First-principles data

1. a-InGaZnO (In:Ga:Zn = 4:1:1), O atom (bonded to 2 In and 1 Zn; 2.61 Å from the defect) at interstitial H (charge -1; as H on metal; nearest metals Zn at 1.7 Å, In at 1.9 Å, In at 3.1 Å, Zn at 3.2 Å and In at 3.2 Å): DFT-r2SCAN (remark: not checked against measurements; a learned potential made the glass; usually not the lowest form at this charge; without the cell's charged background, about 0.2 eV higher per unit of positive charge; with the core hole its sign may differ) initial-state O 1s binding-energy shift (relative to its element's mean in the defect-free film) -0.12 eV, initial-state O 1s binding-energy shift (relative to the same atom without the defect) -0.10 eV
2. amorphous In-Ga oxide (In:Ga = 1:2), O atom (bonded to 1 In and 2 Ga; 2.53 Å from the defect) at an O vacancy (charge +2; the missing O was bonded to 1 In and 2 Ga; nearest metals Ga at 2.0 Å, Ga at 2.3 Å, In at 2.5 Å, Ga at 2.9 Å and Ga at 3.1 Å): DFT-r2SCAN (remark: not checked against measurements; a learned potential made the glass; without the cell's charged background, about 0.2 eV higher per unit of positive charge; with the core hole its sign may differ) initial-state O 1s binding-energy shift (relative to its element's mean in the defect-free film) 0.51 eV, initial-state O 1s binding-energy shift (relative to the same atom without the defect) 0.70 eV
3. amorphous-phase Ga₂O₃, O atom (neighbours Ga at 1.87 Å (which has 4 O), Ga at 1.88 Å (4 O), Ga at 1.91 Å (4 O); 2.2 Å from the defect) at an O vacancy holding one H (charge +1; as H on metal; the missing O was bonded to 3 Ga; nearest metals Ga at 2.0 Å, Ga at 2.0 Å, Ga at 2.2 Å, Ga at 3.1 Å and Ga at 3.3 Å): DFT-r2SCAN (remark: not checked against measurements; a learned potential made the glass; without the cell's charged background, about 0.2 eV higher per unit of positive charge; with the core hole its sign may differ) initial-state O 1s binding-energy shift (relative to its element's mean in the defect-free film) 0.85 eV, initial-state O 1s binding-energy shift (relative to the same atom without the defect) 1.12 eV
4. amorphous Ga-Zn-O with Ga:Zn = 2:1, O atom (bonded to 2 Ga and 2 Zn; to 2 Ga and 1 Zn without the defect; 2.64 Å from the defect) at interstitial H (charge -1; as H on metal; nearest metals Ga at 1.6 Å, Ga at 2.5 Å, Zn at 2.6 Å, Ga at 2.9 Å and Ga at 3.1 Å): DFT-r2SCAN (remark: not checked against measurements; a learned potential made the glass; usually not the lowest form at this charge; without the cell's charged background, about 0.2 eV higher per unit of positive charge; with the core hole its sign may differ) initial-state O 1s binding-energy shift (relative to its element's mean in the defect-free film) -0.52 eV, initial-state O 1s binding-energy shift (relative to the same atom without the defect) -0.33 eV
5. amorphous In-Ga oxide (In:Ga = 3:1), O atom (bonded to 3 In; 3.82 Å from the defect) at interstitial H (charge -1; as H on metal; nearest metals Ga at 1.7 Å, In at 2.0 Å, Ga at 2.6 Å, In at 3.6 Å and Ga at 3.7 Å): DFT-r2SCAN (remark: not checked against measurements; a learned potential made the glass; usually not the lowest form at this charge; without the cell's charged background, about 0.2 eV higher per unit of positive charge; with the core hole its sign may differ) initial-state O 1s binding-energy shift (relative to its element's mean in the defect-free film) -0.42 eV, initial-state O 1s binding-energy shift (relative to the same atom without the defect) 0.02 eV
6. amorphous In-Ga-O with In:Ga = 2:1, O atom (bonded to 2 In and 1 Ga; 2.99 Å from the defect) at interstitial H (charge -1; as a hydroxyl; nearest metals In at 2.8 Å, In at 2.8 Å, In at 3.0 Å, In at 3.0 Å and In at 3.2 Å): DFT-r2SCAN (remark: not checked against measurements; a learned potential made the glass; metals trap two of the electrons, and in HSE06 such forms are almost never as stable as charge +1; includes a lasting rearrangement of the glass; without the cell's charged background, about 0.2 eV higher per unit of positive charge; with the core hole its sign may differ) initial-state O 1s binding-energy shift (relative to its element's mean in the defect-free film) 0.05 eV, initial-state O 1s binding-energy shift (relative to the same atom without the defect) -0.31 eV
7. a-InGaZnO (In:Ga:Zn = 1:3:6), O atom (of a hydroxyl; neighbours Zn at 1.99 Å (which has 4 O), Zn at 2.01 Å (4 O), Zn at 2.04 Å (4 O); H at 0.971 Å; 0.97 Å from the defect) at interstitial H (charge +1; as a hydroxyl; nearest metals Zn at 2.5 Å, Zn at 2.5 Å, Zn at 2.6 Å, Ga at 3.1 Å and In at 3.6 Å): DFT-r2SCAN (remark: not checked against measurements; a learned potential made the glass; includes a lasting rearrangement of the glass; without the cell's charged background, about 0.2 eV higher per unit of positive charge; with the core hole its sign may differ) initial-state O 1s binding-energy shift (relative to its element's mean in the defect-free film) 1.30 eV, initial-state O 1s binding-energy shift (relative to the same atom without the defect) 1.53 eV
8. a-InGaZnO (In:Ga:Zn = 10:1:1), O atom (bonded to 2 In and 1 Ga; 3.17 Å from the defect) at an O vacancy (charge 0; the missing O was bonded to 2 In, 1 Ga and 1 Zn; nearest metals In at 1.4 Å, Ga at 1.7 Å, In at 2.5 Å, Zn at 2.6 Å and In at 3.5 Å): DFT-r2SCAN (remark: not checked against measurements; a learned potential made the glass; with the core hole its sign may differ) initial-state O 1s binding-energy shift (relative to its element's mean in the defect-free film) -0.18 eV, initial-state O 1s binding-energy shift (relative to the same atom without the defect) -0.10 eV
9. a-InGaZnO (In:Ga:Zn = 1:2:1), O atom (of a hydroxyl; neighbours Ga at 2.09 Å (which has 5 O), In at 2.13 Å (6 O), In at 2.48 Å (5 O); H at 0.964 Å; 0.96 Å from the defect) at interstitial H (charge -1; as a hydroxyl; nearest metals Ga at 2.3 Å, Ga at 2.4 Å, In at 2.5 Å, Ga at 2.6 Å and In at 2.9 Å): DFT-r2SCAN (remark: not checked against measurements; a learned potential made the glass; metals trap two of the electrons, and in HSE06 such forms are almost never as stable as charge +1; includes a lasting rearrangement of the glass; without the cell's charged background, about 0.2 eV higher per unit of positive charge; with the core hole its sign may differ) initial-state O 1s binding-energy shift (relative to its element's mean in the defect-free film) 0.37 eV, initial-state O 1s binding-energy shift (relative to the same atom without the defect) 0.91 eV
10. amorphous In-Ga-O with In:Ga = 1:5, O atom (bonded to 2 Ga; 3.97 Å from the defect) at an O vacancy with two H 4.2 and 7.2 Å away (charge +2; as one H on metal and a hydroxyl; the missing O was bonded to 3 Ga; the metals nearest to the vacant site are Ga at 1.9 Å, Ga at 2.2 Å, Ga at 2.3 Å, Ga at 3.0 Å and Ga at 3.0 Å): DFT-r2SCAN (remark: not checked against measurements; a learned potential made the glass; without the cell's charged background, about 0.2 eV higher per unit of positive charge; with the core hole its sign may differ) initial-state O 1s binding-energy shift (relative to its element's mean in the defect-free film) -1.04 eV, initial-state O 1s binding-energy shift (relative to the same atom without the defect) -0.05 eV
11. amorphous-phase In₂O₃, O atom (bonded to 4 In; 3.48 Å from the defect) (the lower in shift of 2 such) at an O vacancy (charge +2; the missing O was bonded to 3 In; nearest metals In at 2.2 Å, In at 2.3 Å, In at 2.4 Å, In at 3.1 Å and In at 3.2 Å): DFT-r2SCAN (remark: not checked against measurements; a learned potential made the glass; without the cell's charged background, about 0.2 eV higher per unit of positive charge; with the core hole its sign may differ) initial-state O 1s binding-energy shift (relative to its element's mean in the defect-free film) 0.09 eV, initial-state O 1s binding-energy shift (relative to the same atom without the defect) 0.33 eV
12. amorphous In-Zn-O with In:Zn = 1:1, O atom (of a hydroxyl; neighbours Zn at 2.07 Å (which has 4 O), Zn at 2.07 Å (4 O), Zn at 2.07 Å (4 O); H at 0.987 Å; 0.99 Å from the defect) at interstitial H (charge +1; as a hydroxyl; nearest metals Zn at 2.3 Å, Zn at 2.3 Å, Zn at 2.6 Å, Zn at 2.9 Å and In at 3.0 Å): DFT-r2SCAN (remark: not checked against measurements; a learned potential made the glass; without the cell's charged background, about 0.2 eV higher per unit of positive charge; with the core hole its sign may differ) initial-state O 1s binding-energy shift (relative to its element's mean in the defect-free film) 0.73 eV, initial-state O 1s binding-energy shift (relative to the same atom without the defect) 0.92 eV
13. a-InGaZnO (In:Ga:Zn = 3:2:1), O atom (bonded to 2 In and 1 Ga; 3.29 Å from the defect) at an O vacancy holding one H (charge -1; as H on metal; the missing O was bonded to 3 In; nearest metals In at 1.9 Å, In at 2.0 Å, In at 2.4 Å, In at 3.0 Å and Ga at 3.5 Å): DFT-r2SCAN (remark: not checked against measurements; a learned potential made the glass; metals trap two of the electrons, and in HSE06 such forms are almost never as stable as charge +1; without the cell's charged background, about 0.2 eV higher per unit of positive charge; with the core hole its sign may differ) initial-state O 1s binding-energy shift (relative to its element's mean in the defect-free film) 0.22 eV, initial-state O 1s binding-energy shift (relative to the same atom without the defect) 0.14 eV
14. a-InGaZnO (In:Ga:Zn = 2:1:2), O atom (bonded to 2 In and 1 Zn; to 3 In and 1 Zn without the defect; 3.35 Å from the defect) at an O vacancy (charge 0; the missing O was bonded to 2 In, 1 Ga and 1 Zn; nearest metals Zn at 1.5 Å, Ga at 1.6 Å, In at 2.7 Å, In at 2.7 Å and Zn at 3.2 Å): DFT-r2SCAN (remark: not checked against measurements; a learned potential made the glass; with the core hole its sign may differ) initial-state O 1s binding-energy shift (relative to its element's mean in the defect-free film) -0.59 eV, initial-state O 1s binding-energy shift (relative to the same atom without the defect) -0.06 eV
15. amorphous Ga-Zn oxide (Ga:Zn = 5:1), O atom (bonded to 3 Ga; 2.66 Å from the defect) at an O vacancy with one H 2.1 Å away (charge -1; as H on metal; the missing O was bonded to 3 Ga; the metals nearest to the vacant site are Ga at 1.5 Å, Ga at 1.7 Å, Ga at 2.5 Å, Ga at 3.5 Å and Zn at 3.5 Å): DFT-r2SCAN (remark: not checked against measurements; a learned potential made the glass; metals trap two of the electrons; without the cell's charged background, about 0.2 eV higher per unit of positive charge; with the core hole its sign may differ) initial-state O 1s binding-energy shift (relative to its element's mean in the defect-free film) -0.38 eV, initial-state O 1s binding-energy shift (relative to the same atom without the defect) -0.11 eV
16. a-InGaZnO (In:Ga:Zn = 2:3:1), O atom (bonded to 3 In and 1 Zn; 3.69 Å from the defect) at an O vacancy holding one H (charge -1; as H on metal; the missing O was bonded to 1 In, 1 Ga and 1 Zn; nearest metals In at 1.8 Å, Zn at 2.1 Å, Ga at 2.3 Å, In at 3.2 Å and In at 3.3 Å): DFT-r2SCAN (remark: not checked against measurements; a learned potential made the glass; it may ionize in a larger cell; metals trap two of the electrons, and in HSE06 such forms are almost never as stable as charge +1; includes a lasting rearrangement of the glass; without the cell's charged background, about 0.2 eV higher per unit of positive charge; with the core hole its sign may differ) initial-state O 1s binding-energy shift (relative to its element's mean in the defect-free film) -0.53 eV, initial-state O 1s binding-energy shift (relative to the same atom without the defect) -0.27 eV
17. a-InGaZnO (In:Ga:Zn = 1:4:1), O atom (bonded to 1 In, 1 Ga and 2 Zn; 3.31 Å from the defect) at interstitial H (charge -1; as a hydroxyl; nearest metals Zn at 2.7 Å, In at 2.7 Å, In at 3.1 Å, Zn at 3.2 Å and Ga at 3.3 Å): DFT-r2SCAN (remark: not checked against measurements; a learned potential made the glass; metals trap two of the electrons, and in HSE06 such forms are almost never as stable as charge +1; without the cell's charged background, about 0.2 eV higher per unit of positive charge; with the core hole its sign may differ) initial-state O 1s binding-energy shift (relative to its element's mean in the defect-free film) -0.14 eV, initial-state O 1s binding-energy shift (relative to the same atom without the defect) 0.03 eV
18. amorphous Ga-Zn-O with Ga:Zn = 1:1, O atom (bonded to 2 Ga and 1 Zn; 3.64 Å from the defect) at an O vacancy (charge 0; the missing O was bonded to 2 Ga and 1 Zn; nearest metals Ga at 1.5 Å, Ga at 1.6 Å, Zn at 2.3 Å, Zn at 3.3 Å and Ga at 3.6 Å): DFT-r2SCAN (remark: not checked against measurements; a learned potential made the glass; with the core hole its sign may differ) initial-state O 1s binding-energy shift (relative to its element's mean in the defect-free film) -0.61 eV, initial-state O 1s binding-energy shift (relative to the same atom without the defect) -0.14 eV
19. amorphous In-Zn-O with In:Zn = 5:1, O atom (bonded to 3 In and 1 Zn; 2.68 Å from the defect) at an O vacancy with one H 2.3 Å away (charge -1; as H on metal; the missing O was bonded to 1 In and 2 Zn; the metals nearest to the vacant site are Zn at 1.5 Å, Zn at 1.6 Å, In at 1.8 Å, In at 3.0 Å and In at 3.7 Å): DFT-r2SCAN (remark: not checked against measurements; a learned potential made the glass; it may ionize in a larger cell; metals trap two of the electrons, and in HSE06 such forms are almost never as stable as charge +1; without the cell's charged background, about 0.2 eV higher per unit of positive charge; with the core hole its sign may differ) initial-state O 1s binding-energy shift (relative to its element's mean in the defect-free film) 0.14 eV, initial-state O 1s binding-energy shift (relative to the same atom without the defect) -0.16 eV
20. a-InGaZnO (In:Ga:Zn = 3:1:2), O atom (bonded to 3 In and 1 Ga; 3.24 Å from the defect) at interstitial H (charge +1; as a hydroxyl; nearest metals Ga at 2.3 Å, In at 2.7 Å, In at 2.7 Å, In at 2.9 Å and In at 2.9 Å): DFT-r2SCAN (remark: not checked against measurements; a learned potential made the glass; includes a lasting rearrangement of the glass; without the cell's charged background, about 0.2 eV higher per unit of positive charge; with the core hole its sign may differ) initial-state O 1s binding-energy shift (relative to its element's mean in the defect-free film) 0.33 eV, initial-state O 1s binding-energy shift (relative to the same atom without the defect) -0.54 eV
21. a-InGaZnO (In:Ga:Zn = 2:1:3), O atom (bonded to 1 In, 1 Ga and 1 Zn; 3.07 Å from the defect) at an O vacancy holding two H (charge 0; as two H on metals; the missing O was bonded to 1 Ga and 3 Zn; nearest metals Zn at 1.9 Å, Zn at 2.0 Å, Zn at 2.5 Å, Ga at 3.2 Å and Zn at 3.3 Å): DFT-r2SCAN (remark: not checked against measurements; a learned potential made the glass; with the core hole its sign may differ) initial-state O 1s binding-energy shift (relative to its element's mean in the defect-free film) 0.06 eV, initial-state O 1s binding-energy shift (relative to the same atom without the defect) -0.04 eV
22. amorphous In-Zn oxide (In:Zn = 1:2), O atom (neighbours Zn at 1.95 Å (which has 4 O), In at 2.06 Å (5 O), In at 2.13 Å (4 O); 2.65 Å from the defect) at an O vacancy holding two H (charge 0; as two H on metals; the missing O was bonded to 2 In and 2 Zn; nearest metals Zn at 1.9 Å, In at 2.4 Å, Zn at 2.6 Å, In at 2.8 Å and Zn at 3.0 Å): DFT-r2SCAN (remark: not checked against measurements; a learned potential made the glass; with the core hole its sign may differ) initial-state O 1s binding-energy shift (relative to its element's mean in the defect-free film) -0.60 eV, initial-state O 1s binding-energy shift (relative to the same atom without the defect) -0.60 eV
23. amorphous In-Zn-O with In:Zn = 1:5, O atom (bonded to 1 In and 3 Zn; 3.10 Å from the defect) at an O vacancy holding two H (charge 0; as two H on metals; the missing O was bonded to 2 In and 2 Zn; nearest metals Zn at 2.1 Å, Zn at 2.1 Å, In at 2.2 Å, In at 2.8 Å and Zn at 3.2 Å): DFT-r2SCAN (remark: not checked against measurements; a learned potential made the glass; with the core hole its sign may differ) initial-state O 1s binding-energy shift (relative to its element's mean in the defect-free film) 0.55 eV, initial-state O 1s binding-energy shift (relative to the same atom without the defect) 0.23 eV
24. a-InGaZnO (In:Ga:Zn = 1:1:4), O atom (bonded to 1 In, 1 Ga and 2 Zn; 2.81 Å from the defect) at an O vacancy (charge 0; the missing O was bonded to 1 Ga and 2 Zn; nearest metals Ga at 1.5 Å, Zn at 1.7 Å, Zn at 2.2 Å, Zn at 3.1 Å and Zn at 3.2 Å): DFT-r2SCAN (remark: not checked against measurements; a learned potential made the glass; with the core hole its sign may differ) initial-state O 1s binding-energy shift (relative to its element's mean in the defect-free film) 0.26 eV, initial-state O 1s binding-energy shift (relative to the same atom without the defect) -0.14 eV
25. amorphous In-Ga-O with In:Ga = 1:1, O atom (bonded to 2 In and 1 Ga; to 3 In and 1 Ga without the defect; 2.94 Å from the defect) at interstitial H (charge -1; as a hydroxyl; nearest metals Ga at 2.3 Å, Ga at 2.6 Å, In at 2.6 Å, Ga at 2.7 Å and In at 2.7 Å): DFT-r2SCAN (remark: not checked against measurements; a learned potential made the glass; metals trap two of the electrons, and in HSE06 such forms are almost never as stable as charge +1; includes a lasting rearrangement of the glass; without the cell's charged background, about 0.2 eV higher per unit of positive charge; with the core hole its sign may differ) initial-state O 1s binding-energy shift (relative to its element's mean in the defect-free film) -0.28 eV, initial-state O 1s binding-energy shift (relative to the same atom without the defect) -0.92 eV
26. amorphous In-Zn-O with In:Zn = 2:1, O atom (bonded to 3 In; 3.56 Å from the defect) at interstitial H (charge -1; as H on metal; nearest metals Zn at 1.7 Å, In at 2.0 Å, Zn at 2.5 Å, In at 3.1 Å and In at 3.3 Å): DFT-r2SCAN (remark: not checked against measurements; a learned potential made the glass; usually not the lowest form at this charge; includes a lasting rearrangement of the glass; without the cell's charged background, about 0.2 eV higher per unit of positive charge; with the core hole its sign may differ) initial-state O 1s binding-energy shift (relative to its element's mean in the defect-free film) -0.06 eV, initial-state O 1s binding-energy shift (relative to the same atom without the defect) 0.04 eV
27. amorphous Ga-Zn oxide (Ga:Zn = 1:2), O atom (bonded to 2 Ga and 1 Zn; 3.09 Å from the defect) at an O vacancy with one H 2.8 Å away (charge -1; as H on metal; the missing O was bonded to 3 Ga; the metals nearest to the vacant site are Ga at 1.5 Å, Ga at 1.6 Å, Ga at 2.5 Å, Zn at 3.3 Å and Zn at 3.7 Å): DFT-r2SCAN (remark: not checked against measurements; a learned potential made the glass; metals trap two of the electrons, and in HSE06 such forms are almost never as stable as charge +1; without the cell's charged background, about 0.2 eV higher per unit of positive charge; with the core hole its sign may differ) initial-state O 1s binding-energy shift (relative to its element's mean in the defect-free film) 0.03 eV, initial-state O 1s binding-energy shift (relative to the same atom without the defect) 0.00 eV